Calculated properties

When the etch step (*Si)GeCl3 → *SiCl + GeCl2(g) (GeCl2 leaving; once the site has reacted with 2 HCl) on Cl-terminated Si0.5Ge0.5(100)-(2×1) with one Cl per dimer atom (initial-state bond distances at the Ge site: 2.15, 2.15 and 2.15 Å to Cl, 2.43 Å to Si, with two of these bonds (2.15, 2.43 Å) breaking, surface cell of 1.22 nm²) is calculated with r2SCAN+rVV10 (remark: includes the strain of a crowded layer; one random arrangement of the alloy; so low a frequency is only rough), the ν_imag(TS) (lower bound) is 41 cm^-1.
When the reaction O-H* + Si(OMe)4 → O-Si(OMe)3* + MeOH (first ligand exchange) on (101) surface of α-cristobalite SiO2 with 4.9 Q³ silanols per nm² (1.63 nm² supercell) is calculated with r2SCAN+rVV10, the lower bound for the imaginary frequency ν‡ at the saddle point is 875 cm^-1.
When the etch step HF(g) → F (on 3 Zn) + H (on 1 O), with the surface's O-Zn parted (HF splitting its H-F bond, starting over Zn and O) on wurtzite-structure ZnO(10-10) fluorinated with 11.9 F/nm² (1.34 nm² surface cell) is calculated with r2SCAN+rVV10 (remark: the saddle covers only a later part of the step; the surface is metastable, as it has a lower form; so low a frequency is only rough), the ν_imag(TS) (lower bound) is 57 cm^-1.
When the reaction GeCl3* + H* → GeCl2* + HCl(g) (elimination from an adsorbed fragment; the group's Cl leaves with the other site's H) at the two atoms of one dimer (Si-GeCl3 and Si-H) on otherwise H-covered Si(001)-2×1 (2.36 nm² cell) is calculated with r2SCAN+rVV10 (remark: the saddle may be that of another motion; so low a frequency is only rough), the lower bound for the imaginary frequency ν‡ at the saddle point is 46 cm^-1.
When the etch step (*Ge)SiH2(OH) + H2O(g) → *GeH + SiH2(OH)2(g) (H2O breaking the last Si-Ge back bond) on Ge(111):H (1 H per top Ge) (1.25 nm² surface cell) is calculated with r2SCAN+rVV10 (remark: so low a frequency is only rough), the ν_imag(TS) (lower bound) is 172 cm^-1.
We ran r2SCAN+rVV10 on the reaction In(CH3)3(g) + H* → In(CH3)2* + CH4(g) (exchange with a surface group; the molecule's C atom bonds to the surface group's H atom, and the rest of the molecule stays on the surface) at a surface P atom on H-covered InP(001)-2×2 (one H on each dimer, 1.39 nm² cell) and found that its lower bound on the imaginary vibrational wavenumber of the transition state is 925 cm^-1.
We ran r2SCAN+rVV10 on the etch step *Ga + *NH2 + HF(g) + HF(g) → *Ga-F + HF(g) + NH3(g) (HF turning NH2 into NH3, with a second HF as the proton's relay) on GaN(10-10), with one NH2 on each top Ga and one H on each top N (0.99 nm² cell) (remark: the saddle covers only a later part of the step; the saddle covers only part of the step; so low a frequency is only rough) and found that its ν_imag(TS) (lower bound) is 59 cm^-1.